First-principles data

transition-state theory on ωB97M-V//r2SCAN+rVV10 predicts that the reaction O-H* + GaMe3 → O-GaMe2* + CH4 (GaMe3 = trimethylgallium) at a full inhibitor layer of (dimethylamino)trimethylsilane (bound by SiMe3(NMe2) + H* → SiC3H9* + C2H7N; 2.8 per nm²) on non-crystalline SiO₂ with 4.1 surface OH groups per square nanometer (1.45 nm² periodic slab, gas held at 10 Pa) (remark: not checked against measurements; one patch of a glass that a learned potential made; the slab has a lower form; with estimated vibrations) has a log10(r_net / s⁻¹) per site at 150 °C, competing reactions neglected of -15.1, a log10(r_net / s⁻¹) per site at 250 °C, competing reactions neglected of -12.8 and a log10(r_net / s⁻¹) per site at 350 °C, competing reactions neglected of -11.2. transition-state theory on HSE06-D3(BJ)//r2SCAN+rVV10 gives HfCl4 adsorbed on a full inhibitor layer of FC6H4NH2 (bound by FC6H4NH2 + OH* → C6H5NF* + H2O; 3.3 per nm²), less one molecule per cell, on non-crystalline HfO₂ with 6.7 surface OH groups per square nanometer (surface cell area 1.19 nm²) (remark: not checked against measurements; one patch of a glass that a learned potential made; with estimated vibrations) an Arrhenius Ea for molecular desorption at 250 °C of 2.98 eV, a log10 of the rate coefficient for molecular desorption in s⁻¹ at 150 °C of -17.3, a log10 of the rate coefficient for molecular desorption in s⁻¹ at 250 °C of -10.5 and a log10 of the rate coefficient for molecular desorption in s⁻¹ at 350 °C of -5.9. r2SCAN+rVV10 predicts that the reaction AlHMe2 → C2H6Al* + H* (by C-H scission, on the surface's metal atoms; AlHMe2 = hydridodimethylaluminium) at a full inhibitor layer of butanethiol (bound by BuSH → C4H9S* + ½ H2; 5.6 per nm²), less one molecule per cell, on clean (100)-oriented TiN surface (surface cell area 1.78 nm²) (remark: not checked against measurements; other bonds change too; the inhibitors move aside, over an unknown barrier; the reference layer relaxed to a lower form) has an energy of the adsorbed products relative to the separated reactants of -0.18 eV. transition-state theory on optB88-vdW//r2SCAN+rVV10 predicts that the reaction C5H9O2* + H2 → tBuCOOH + H* at a full inhibitor layer of pivalic acid (bound by tBuCOOH → C5H9O2* + ½ H2; 3.8 per nm²) on bare Ru(0001) (1.57 nm² cell, gas at 10 Pa) (remark: r2SCAN+rVV10 missed its lab check on layers' densities and losses; a bond of the adsorbed molecule is much longer than in the gas) has an Arrhenius activation energy of the reaction from the adsorbed state at 250 °C of 0.62 eV and a log10(k/s⁻¹) from the adsorbed state at 250 °C of 6.8. rev-vdW-DF2//r2SCAN+rVV10 predicts that dimethylbis(methylcyclopentadienyl)hafnium adsorbed on a full inhibitor layer of aniline (bound by aniline → C6H6N* + ½ H2; 2.7 per nm²) on bare W(110) (1.48 nm² cell) (remark: not checked against measurements) has an E_ads of the molecule (negative = bound) of -0.75 eV. r2SCAN+rVV10 predicts that tricarbonyl(trimethylenemethane)ruthenium adsorbed on pristine Cu(110) (surface cell area 1.08 nm²) (remark: the adsorbed molecule has a nearly broken bond) has a change in the cell's dipole moment on adsorption (positive if its positive end points outward) of -0.07 e Å, a work function change upon adsorption of 0.07 eV, a zero-point vibrational energy correction to E_ads of -0.08 eV and an entropy of adsorption in the harmonic approximation at 250 °C and 1 bar of -206 J/(mol K). HSE06-D3(BJ)//r2SCAN+rVV10 gives the reaction O-H* + Si(nPr)(OMe)3 → O-Si(nPr)(OMe)2* + MeOH (Si(nPr)(OMe)3 = trimethoxy(propyl)silane) on a-WO₃ with 4.1 OH/nm² (W native oxide model) (surface cell area 1.46 nm²) (remark: r2SCAN+rVV10 missed its lab check on barriers; a higher saddle may lie on the way; an approximate top, which may be no true saddle; one patch of a glass that a learned potential made) a barrier height measured from the adsorbed state of 0.72 eV and an energy of the transition state with respect to the separated reactants of -0.50 eV. transition-state theory on rev-vdW-DF2//r2SCAN+rVV10 predicts that the reaction O-H* + WOCl4 → O-WOCl3* + HCl at a full inhibitor layer of (dimethylamino)trimethylsilane (bound by SiMe3(NMe2) + H* → SiC3H9* + C2H7N; 2.7 per nm²) on non-crystalline Al₂O₃ with 7.2 surface OH groups per square nanometer (1.11 nm² periodic slab, gas held at 10 Pa) (remark: not checked against measurements; one patch of a glass that a learned potential made; the slab has a lower form; with estimated vibrations) has an Arrhenius activation energy of the reaction from the adsorbed state at 400 °C of 1.20 eV, a log10(k/s⁻¹) from the adsorbed state at 400 °C of 3.0, a log10(k_rev/s⁻¹) at 400 °C of 10.2 and a log10 of the reaction probability per surface collision at 400 °C of -10.5.